First-principles data

| Crystal | Case | Method | Remark | Harmonic wavenumber [cm-1] |
|---|---|---|---|---|
| α-quartz silica | K interstitial defect adjacent to C substituting for O (K_i–C_O), charge 0, C1 symmetry, local vibrational mode: the 2nd highest of 2, in a phonon gap | RPBE at r2SCAN's lattice | its lab check passed, but had no case like this; may lie within the host's longitudinal optical band | 901 |
| baddeleyite-type hafnium oxide | S substituting for O adjacent to In substituting for Hf (SO–InHf), charge +3, at a 4-fold site of O, C1 symmetry, local vibrational mode: the highest of 2, mainly a stretch of O-S | PBEsol at r2SCAN's lattice | its lab check passed, but had no case like this; may lie within the host's longitudinal optical band | 841 |